compound  space group  method  calculated energy band gap [eV]
monoclinic Al3SbBr6  P21  r2SCAN+rVV10  3.72
monoclinic LaReO4(CO3)  P21/c  HSE06  5.31
trigonal MgBe2Te2Se  P3m1  r2SCAN+rVV10  2.70
SrSiO2(OH)2  Fdd2  HSE06  6.91